DFT results

Task: estimate the r²SCAN molecular dynamics result for the recoil ejection of HfF4 from the surface of rearranged form of bare monoclinic HfO2(001), then modified (O replaced by 2 F: 5.7 per nm²) (kick along the outward normal to the group HfF4 as a whole with ligands that it shared with its neighbours, which has 3 Hf-O and 3 F-Hf bonds to the surface and whose Hf lies 1.69 Å below the highest atom, 1.06 nm² cell at 0 K, one trajectory after a recoil of 11.91 eV) (remark: may be off, as the trajectory didn't conserve energy well).
Answer: normal component of the HfF4 kinetic energy after 20.04 fs 9.55 eV, normal component of the HfF4 kinetic energy after 38.04 fs 7.14 eV, normal component of the HfF4 kinetic energy after 62.04 fs 4.85 eV, normal component of the HfF4 kinetic energy after 89.04 fs 3.25 eV, normal component of the HfF4 kinetic energy after 123.65 fs 2.44 eV and normal component of the HfF4 kinetic energy after 164.52 fs 1.85 eV